1. S at the Σ5 (001) twist grain boundary in fcc Ir, one solute atom per 0.74 nm²: DFT (PBEsol) (remark: the same calculation in r2SCAN missed its lab check) min E_seg vs. substitutional solute in bulk Ir (E_seg < 0: segregation favored) -1.63 eV